Simulation summary

1. Si(100)-(2×1) with one OH and one H coadsorbed on each dimer in a non-alternating arrangement along the row, surface Si atom (bonded to O and 2 Si, and to O of the adsorbate; 1.5 Å below the adsorbate-free surface's top heavy atom) beside reacted N2O (split into N2 (with no bond to the surface) and O (on Si)), 0.85 nm⁻² coverage: r²SCAN ΔSCF on r²SCAN+rVV10 geometries (remark: other products may be lower) core-level Si 2p3/2 binding energy (from the vacuum level of the adsorbate-free surface, calibrated to one measured line) 105.28 eV, core-level Si 2p3/2 binding-energy shift (relative to the substrate's own line) 1.71 eV, initial-state part of the Si 2p3/2 shift (relative to the substrate's own line) 0.91 eV, final-state (screening) part of the Si 2p3/2 shift (relative to the substrate's own line) 0.80 eV